compound  symmetry  method  G [GPa]  Young modulus [GPa]
B2 HfRu  Pm-3m  DFT-r2SCAN  109  278
HfRe  Pm-3m  DFT-r2SCAN  83  222